First-principles data

Calculations on a surface Rh atom (bonded to 9 Rh, and to In of the adsorbate; level with the adsorbate-free surface's top heavy atom; one of 3 alike) beside reacted InMe3 (split into CH3In (on Rh) and 2 × CH3 (on Rh)) on adsorbate-free Rh(111) (coverage 1.01 × 10¹⁴ cm⁻²) with RPBE ΔSCF on r2SCAN+rVV10 geometries (remark: its lab check passed, but had no case like this; other products may be lower) yield a core-level Rh 3d5/2 binding energy (from the Fermi level, calibrated to one measured line) of 306.83 eV and a core-level Rh 3d5/2 binding-energy shift (relative to the substrate's own line) of -0.39 eV.